DFT results

ZnInGa2Sn in I4mm by DFT-r2SCAN → magnetic moment 0.00 μB/atom